Calculated properties

Calculations on TiO2 (anatase) ((001) film strained 50% of the way to the lattice of CaRuO3, space group I41/amd, the ideal anatase cell's axes a ≤ b) with DFT-PBEsol (remark: the same calculation in PBEsol on the r2SCAN+rVV10 structure missed its lab check) yield an optical permittivity along a of 6.87, an optical permittivity along b of 6.87 and an optical permittivity along c of 6.32.

With r2SCAN-D4//ωB97X-D3(BJ), we obtain for the gas-phase ion-pair formation e⁻ + Zr(NMe2)2 → Zr(NMe2)⁺ (rearranged) + NMe2⁻ + e⁻ (remark: not checked against measurements; a ground state's spin is unsure) a thermochemical threshold energy at 0 K of 8.92 eV.

Calculations on the reaction N-H* + MoO2(acac)2 → N-MoO2(acac)* + Hacac (MoO2(acac)2 = bis(acetylacetonato)dioxomolybdenum) at a full inhibitor layer of acetylacetone (enol) (bound by Hacac + NH2* → C5H7O2* + NH3; 3.4 per nm²), less one molecule per cell, on amorphous Si3N4 with 4.3 NH2 and 4.3 NH per nm² (1.16 nm² cell) with optB88-vdW//r2SCAN+rVV10 (remark: not checked against measurements; crowded by its periodic images; its edge-sharing tetrahedra may be unusually reactive; one patch of a glass that a learned potential made; the slab has a lower form) yield an activation barrier (from the adsorbed state) of 2.07 eV.

With ωB97X-D3(BJ), we obtain for gaseous WHCp2(OH) a dipole moment of 2.23 D.

Calculations on Mn on Si's site in diamond cubic Si in Fd-3m (in its lowest form at each charge) with DFT-HSE06 yield a lowest principal value of the elastic dipole (positive if it expands the crystal) (charge -1, Fermi level at the valence band top) of -1.1 eV, a middle principal value of the elastic dipole (positive if it expands the crystal) (charge -1, Fermi level at the valence band top) of 5.9 eV and a highest principal value of the elastic dipole (positive if it expands the crystal) (charge -1, Fermi level at the valence band top) of 5.9 eV.

With r2SCAN with HSE06 band edges, we obtain for niobium substituting for titanium (Nb_Ti) in rutile O2Ti (under the most favourable growth conditions for the dopant, Δμ_Nb = -1.17 eV and Δμ_Ti = -2.73 eV relative to the elemental phases) (remark: not checked against measurements) a formation energy with Fermi level at valence band top (charge +1) of -3.04 eV and a formation energy with Fermi level in mid gap of -1.35 eV.

With r2SCAN + one-dimensional multiphonon theory with HSE06 coupling, we obtain for fluorine substituting for oxygen (F_O) in α-quartz O2Si in P3_221 (total spin moment of 1 μB in the 0 charge state and 0 μB in the -1 charge state, with a metastable structure in the 0 charge state) (remark: one charge is never the lowest (negative U); it has rearranged away from the named sites; one vibration describes it poorly; near or past the s-wave limit, so it only shows fast capture; such values missed their lab check badly, and real capture can be far faster) a direct multiphonon capture cross-section at 300 K (electron capture at charge 0) of 5.2e-13 cm².

With PBEsol on r2SCAN geometries, we obtain for Ir on Ru's site in amorphous Ru50Zr50 (mean over sites) (remark: the same calculation in r2SCAN missed its lab check; a learned potential made the glass; sites were chosen for an easy hop of the host's atom) an activation energy of the vacancy hop relative to Ru's own (barrier difference less binding) of 0.08 eV.